1. hydrogen–fluorine neutral-atom pair in isolation, lowest electronic state found, classical scattering by the repulsive part of the potential, by centre-of-mass energy: scalar-relativistic PBE0 (remark: not checked against measurements) diffusion cross section at 100 eV 0.363 Å², diffusion cross section at 300 eV 0.156 Å², diffusion cross section at 1000 eV 0.0423 Å²
2. chromium–xenon neutral-atom pair in isolation, lowest electronic state found, classical scattering by the repulsive part of the potential, by centre-of-mass energy: scalar-relativistic LDA (remark: not checked against measurements) diffusion cross section at 100 eV 4.68 Å², diffusion cross section at 300 eV 2.87 Å², diffusion cross section at 1000 eV 1.49 Å², diffusion cross section at 3000 eV 0.779 Å²
3. an isolated pair of neutral He and Zn atoms, lowest electronic state found, classical scattering by the repulsive part of the potential, by centre-of-mass energy: scalar-relativistic CCSD(T) (remark: not checked against measurements) diffusion cross section at 100 eV 1.25 Å², diffusion cross section at 300 eV 0.585 Å², diffusion cross section at 1000 eV 0.229 Å², diffusion cross section at 3000 eV 0.0831 Å²
4. rhenium–bismuth neutral-atom pair in isolation, lowest electronic state found, classical scattering by the repulsive part of the potential, by centre-of-mass energy: scalar-relativistic MP2 (remark: not checked against measurements) diffusion cross section at 100 eV 6.15 Å², diffusion cross section at 300 eV 4.03 Å²
5. an isolated pair of neutral La and Au atoms, lowest electronic state found, classical scattering by the repulsive part of the potential, by centre-of-mass energy: scalar-relativistic CCSD(T) (remark: not checked against measurements) diffusion cross section at 100 eV 5.73 Å², diffusion cross section at 300 eV 3.85 Å², diffusion cross section at 1000 eV 2.30 Å², diffusion cross section at 3000 eV 1.30 Å²
6. cadmium–lanthanum neutral-atom pair in isolation, lowest electronic state found, classical scattering by the repulsive part of the potential, by centre-of-mass energy: scalar-relativistic CCSD(T) (remark: not checked against measurements; less sure, as one determinant describes the pair poorly) diffusion cross section at 100 eV 5.65 Å², diffusion cross section at 300 eV 3.60 Å², diffusion cross section at 1000 eV 2.07 Å², diffusion cross section at 3000 eV 1.12 Å²
7. neon–germanium neutral-atom pair in isolation, lowest electronic state found, classical scattering by the repulsive part of the potential, by centre-of-mass energy: scalar-relativistic CCSD(T) (remark: not checked against measurements; less sure, as one determinant describes the pair poorly) diffusion cross section at 300 eV 1.63 Å², diffusion cross section at 1000 eV 0.768 Å², diffusion cross section at 3000 eV 0.348 Å²
8. xenon–iridium neutral-atom pair in isolation, lowest electronic state found, classical scattering by the repulsive part of the potential, by centre-of-mass energy: scalar-relativistic PBE0 (remark: not checked against measurements) diffusion cross section at 100 eV 5.78 Å², diffusion cross section at 300 eV 3.84 Å², diffusion cross section at 1000 eV 2.23 Å², diffusion cross section at 3000 eV 1.25 Å²
9. oxygen–cesium neutral-atom pair in isolation, lowest electronic state found, classical scattering by the repulsive part of the potential, by centre-of-mass energy: scalar-relativistic LDA (remark: not checked against measurements) diffusion cross section at 100 eV 3.13 Å², diffusion cross section at 300 eV 1.91 Å², diffusion cross section at 1000 eV 0.928 Å², diffusion cross section at 3000 eV 0.426 Å²
10. cobalt–technetium neutral-atom pair in isolation, lowest electronic state found, classical scattering by the repulsive part of the potential, by centre-of-mass energy: scalar-relativistic LDA (remark: not checked against measurements) diffusion cross section at 100 eV 3.56 Å², diffusion cross section at 300 eV 2.34 Å², diffusion cross section at 1000 eV 1.36 Å², diffusion cross section at 3000 eV 0.731 Å²
11. antimony–thallium neutral-atom pair in isolation, lowest electronic state found, classical scattering by the repulsive part of the potential, by centre-of-mass energy: scalar-relativistic PBE0 (remark: not checked against measurements) diffusion cross section at 100 eV 5.87 Å², diffusion cross section at 300 eV 3.92 Å², diffusion cross section at 1000 eV 2.29 Å², diffusion cross section at 3000 eV 1.28 Å²
12. niobium–rhenium neutral-atom pair in isolation, lowest electronic state found, classical scattering by the repulsive part of the potential, by centre-of-mass energy: scalar-relativistic CCSD(T) (remark: not checked against measurements; less sure, as one determinant describes the pair poorly) diffusion cross section at 100 eV 4.66 Å², diffusion cross section at 300 eV 3.20 Å², diffusion cross section at 1000 eV 1.91 Å², diffusion cross section at 3000 eV 1.07 Å²